Calculated properties

As1 Ga2 In2 Sb3 (Pmm2) | rev-vdW-DF2 (remark: doubtful: it includes the strain energy of another functional's geometry) | E_form: -0.10 eV per atom
Mg4CdS5 (R3m) | PET-MAD-S 1.6 (machine-learned potential) | E_form: -1.50 eV per atom
La2 Pt2 Zn1 (Immm) | SevenNet-0 (machine-learned potential) (remark: doubtful: it relaxed to a cell whose proportions differ from the given one's by over 8%) | E_form: -1.00 eV per atom
Be1 Te4 Zn3 (P-43m) | r²SCAN+D3(BJ)-ATM | E_form: -0.51 eV per atom